Calculated properties

We ran mBJ on Cr substituting for Nb in KNbO3 (P4mm) (16.7% Cr) and found that its calculated widest band gap in the vicinity of the Fermi level is 1.550 eV and its calculated energy gap between occupied and unoccupied states is 1.550 eV.
When the (110) face of TiCu8 (I4/mmm) (10.9 Å film) is calculated with OFR2, the near-Fermi-level density of states (DOS, window half-width ≈ 0.2 eV) is 0.731 states/eV per atom.
When aluminum replacing zinc (next to 1 Ni, 7 Rh and 6 Zn) in Rh2NiZn3 (P-3m1) (1 in 18) is calculated with HISS, the near-Fermi-level density of states (DOS, window half-width ≈ 0.4 eV) is 0.233 states/eV per atom.
When the (100) surface of Mg2HfO4 (C2/m) (21.1 Å film) is calculated with r2SCAN+rVV10, the calculated min. direct gap is 4.510 eV.
When aluminum replacing arsenic (site 2 of 2) in La6GeAs3S2 (P-1) (1 in 9) is calculated with r2SCAN, the near-Fermi-level density of states (DOS, window half-width ≈ 0.4 eV) is 0.339 states/eV per atom.
We ran HSE06 on Pd7SeTe8 (C2/m) (middle pair) (remark: doubtful: it includes the strain energy of another functional's geometry) and found that its energy of the pair relative to the two isolated defects is -0.449 eV.
When Al substituting for Fe in MnFeGe (Pmmn) (1 in 8) is calculated with PBEsol, the near-Fermi-level density of states (DOS, window half-width ≈ 0.4 eV) is 0.622 states/eV per atom, the spin polarisation of the electronic states near the Fermi level is -39.17 %, the net spin magnetization integrated over the cell is 34.15 Bohr magnetons and the largest local magnetic moment (spin contribution) is 2.643 Bohr magnetons.
When Y3NiIn3Sn2 (P-62m) is calculated with PBEsol+DMFT, the calculated bandgap energy is 0.0 eV.
We ran mBEEF on TiPdGe (P-62m) and found that its near-Fermi-level density of states (DOS, window half-width ≈ 0.4 eV) is 0.570 states/eV per atom.
When ZrO2 (Pbcn) is calculated with TASK, the directional harmonic mean hole mass ⟨1/mh*⟩⁻¹ is 2.050 m_e.
We ran r2SCAN+rVV10 on the (0001) face of Cr2Mn (P-3m1) (12.2 Å film) (remark: doubtful) and found that its near-Fermi-level density of states (DOS, window half-width ≈ 0.2 eV) is 1.150 states/eV per atom.
We ran HSE12 on a thin (110)-oriented layer of LaNi3Zn2 (about 12 Å thick (on the ordered crystal's own axes)) and found that its near-Fermi-level density of states (DOS, window half-width ≈ 0.2 eV) is 0.383 states/eV per atom.